r²SCAN+rVV10 gives Na$_2$PbS$_2$ [No. 164] a volumetric mass density of 4.38 g/cm^3, a formation energy ΔE$_{cp}$ relative to the most competing phases of 28 meV atom⁻¹ and a cohesion energy of 3.31 eV/atom.

r2SCAN predicts that F$_3$Sb [No. 40] has a volumetric mass density of 4.52 g/cm^3, a formation energy ΔE$_{cp}$ relative to the most competing phases of -81 meV atom⁻¹ and a cohesion energy of 3.78 eV/atom. Experiment gives it a density of 4.38 g/cm³ (288 to 298 K) and a cohesive energy of 3.66 eV per atom (heats of formation).

r²SCAN+rVV10 gives BeO$_6$V$_2$ [No. 122] a volumetric mass density of 2.37 g/cm^3, a formation energy ΔE$_{cp}$ relative to the most competing phases of 55 meV atom⁻¹ and a cohesion energy of 5.99 eV/atom.

r2SCAN gives Ba$_2$O$_6$PbTh [No. 148] a volumetric mass density of 7.90 g/cm^3, a formation energy ΔE$_{cp}$ relative to the most competing phases of 23 meV atom⁻¹ and a cohesion energy of 5.77 eV/atom.

r2SCAN gives Hf$_2$LiN$_4$Sc [No. 119] a volumetric mass density of 8.63 g/cm^3, a formation energy ΔE$_{cp}$ relative to the most competing phases of 47 meV atom⁻¹, a cohesion energy of 6.51 eV/atom and an electronic density of states at the Fermi level N(E$_F$) of 0.05 per eV per atom.

r2SCAN predicts that La$_8$O$_8$SeTe$_3$ [No. 123] has a volumetric mass density of 6.41 g/cm^3, a formation energy ΔE$_{cp}$ relative to the most competing phases of 4 meV atom⁻¹ and a cohesion energy of 6.50 eV/atom.

PBEsol predicts that BaNbO$_6$Ta [No. 173] has a volumetric mass density of 6.09 g/cm^3.

r²SCAN+rVV10 predicts that Cl$_2$Sn [No. 225] has a volumetric mass density of 3.89 g/cm^3 and a cohesion energy of 3.18 eV/atom. As measured, Cl2Sn (Pnma) has a density of 3.95 g/cm³ (given as specific gravity) and a cohesive energy of 870.6 kJ/mol (atomisation enthalpy at 298 K).

r2SCAN gives RuO3 [R-3c] a volumetric mass density of 5.65 g/cm^3, a formation energy ΔE$_{cp}$ relative to the most competing phases of 134 meV atom⁻¹, a cohesion energy of 4.48 eV/atom and an electronic density of states at the Fermi level N(E$_F$) of 0.44 per eV per atom.

r2SCAN predicts that CaZn2Si2 [I4/mmm] has a volumetric mass density of 4.22 g/cm^3, a formation energy ΔE$_{cp}$ relative to the most competing phases of 10 meV atom⁻¹, a cohesion energy of 3.21 eV/atom and an electronic density of states at the Fermi level N(E$_F$) of 0.15 per eV per atom.

r²SCAN+rVV10 gives Cs$_2$I$_4$Si [No. 42] a volumetric mass density of 4.20 g/cm^3 and a cohesion energy of 2.81 eV/atom.

r2SCAN gives Ag$_2$BaTl [No. 194] a volumetric mass density of 7.90 g/cm^3, a formation energy ΔE$_{cp}$ relative to the most competing phases of 109 meV atom⁻¹, a cohesion energy of 2.67 eV/atom and an electronic density of states at the Fermi level N(E$_F$) of 0.50 per eV per atom.

PBEsol gives Zr6ReBi2 [P-62m] a volumetric mass density of 9.62 g/cm^3 and an electronic density of states at the Fermi level N(E$_F$) of 1.10 per eV per atom.

rev-vdW-DF2 predicts that Cl$_7$Ge$_2$I [No. 8] has a volumetric mass density of 2.73 g/cm^3 and a formation energy ΔE$_{cp}$ relative to the most competing phases of 12 meV atom⁻¹.

r2SCAN gives Cd$_3$Li$_2$Sb$_4$Sn [No. 123] a volumetric mass density of 6.49 g/cm^3, a formation energy ΔE$_{cp}$ relative to the most competing phases of 298 meV atom⁻¹, a cohesion energy of 2.01 eV/atom and an electronic density of states at the Fermi level N(E$_F$) of 0.40 per eV per atom.

r2SCAN gives double perovskite Ba$_2$NbO$_6$Sc [No. 225] a volumetric mass density of 6.04 g/cm^3, a formation energy ΔE$_{cp}$ relative to the most competing phases of -88 meV atom⁻¹ and a cohesion energy of 6.58 eV/atom.

r2SCAN gives KScTe$_3$Zn [No. 65] a volumetric mass density of 4.55 g/cm^3, a formation energy ΔE$_{cp}$ relative to the most competing phases of 27 meV atom⁻¹ and a cohesion energy of 3.35 eV/atom.

r2SCAN predicts that NaO$_8$P$_2$Sb [No. 12] has a volumetric mass density of 3.61 g/cm^3, a formation energy ΔE$_{cp}$ relative to the most competing phases of 9 meV atom⁻¹ and a cohesion energy of 4.89 eV/atom.

PBEsol gives Pd2Cu2Zn3Sn2 [R-3m] a volumetric mass density of 9.00 g/cm^3 and an electronic density of states at the Fermi level N(E$_F$) of 0.29 per eV per atom.

PBE gives LaN$_2$Tc [No. 123] a volumetric mass density of 7.79 g/cm^3, a formation energy ΔE$_{cp}$ relative to the most competing phases of -160 meV atom⁻¹, a cohesion energy of 6.30 eV/atom and an electronic density of states at the Fermi level N(E$_F$) of 0.40 per eV per atom.

r²SCAN+rVV10 predicts that NaCu3TiSe4 [P-43m] has a volumetric mass density of 4.85 g/cm^3, a formation energy ΔE$_{cp}$ relative to the most competing phases of 9 meV atom⁻¹ and a cohesion energy of 4.02 eV/atom.

r2SCAN predicts that O$_4$Rb$_2$TiZn [No. 4] has a volumetric mass density of 4.22 g/cm^3, a formation energy ΔE$_{cp}$ relative to the most competing phases of 5 meV atom⁻¹ and a cohesion energy of 4.75 eV/atom.

r²SCAN+rVV10 gives CaHN [No. 160] a volumetric mass density of 2.75 g/cm^3, a formation energy ΔE$_{cp}$ relative to the most competing phases of 35 meV atom⁻¹ and a cohesion energy of 4.06 eV/atom.

r2SCAN predicts that Cs$_2$F$_5$Ga [No. 123] has a volumetric mass density of 4.15 g/cm^3, a formation energy ΔE$_{cp}$ relative to the most competing phases of -5 meV atom⁻¹ and a cohesion energy of 4.13 eV/atom.